Computed values

free-standing (001) slab of polar orthorhombic (Pca21) HfO2 with 6 cation layers, polar c axis, 1 H2O adsorbed on each surface per 26 Å² cell, surfaces labeled by the as-cut polarization
functional: r²SCAN+rVV10
remark: not checked against measurements; the film left that phase as it relaxed, and what it became depends on the search; sensitive to the arrangement of H
difference in vacuum energy level, positively poled face minus negatively poled face: -0.47 eV

a free-standing (111) film of 2 cation layers cut from polar orthorhombic (Pca21) Hf0.5Zr0.5O2, polar axis c, Hf and Zr in alternate planes, with 4 H2O taken up on each face and 1 × (H⁺ taken off on the positive face and H⁺ added on the negative face) per 45 Å² cell
functional: r²SCAN+rVV10
remark: not checked against measurements; some molecules are loosely bound and turn easily; sensitive to the arrangement of H
difference in vacuum energy level, positively poled face minus negatively poled face: 0.77 eV

a free-standing (011) film of 8 cation layers cut from polar orthorhombic (Pca21) ZrO2, polar axis c, bare
functional: r²SCAN+rVV10
remark: not checked against measurements; it may have no barrier to the lower form; only metastable
difference in vacuum energy level, positively poled face minus negatively poled face: -1.70 eV

free-standing wurtzite (P6_3mc) ZnO(0001) slab with 6 cation layers, 2×2 in-plane cell, positive termination decorated with Cl⁻ and negative termination with H⁺, 1 of each per 36 Å²
functional: LDA on r²SCAN+rVV10 geometries
remark: not checked against measurements; unsure, as the film's gap is nearly or fully closed in r2SCAN+rVV10; sensitive to the arrangement of H
difference in vacuum energy level, positively poled face minus negatively poled face: -1.59 eV